Calculated properties

K<sub>3</sub>H<sub>3</sub>F<sub>2</sub>S<sub>2</sub>O<sub>8</sub> (space group C2) / r2SCAN / formation enthalpy -1.8 eV atom⁻¹
InBa<sub>3</sub>Te<sub>2</sub>O<sub>9</sub> (space group P-3m1) / r2SCAN / volume 15 Å3/atom
Rb2InGaF6 (space group R-3) / r2SCAN / Ga 4s PDOS per atom integrated over occupied states 0.4 / centroid of the occupied Ga 4s PDOS (E<sub>VBM</sub> = 0) -7.36 eV / Ga 4p PDOS per atom integrated over occupied states 0.6 / centroid of the occupied Ga 4p PDOS (E<sub>VBM</sub> = 0) -5.36 eV / F 2p PDOS per atom integrated over occupied states 5.6 / centroid of the occupied F 2p PDOS (E<sub>VBM</sub> = 0) -3.99 eV
SbTeAt (space group C2/m) / HSE06 / theoretical band gap 1.1 eV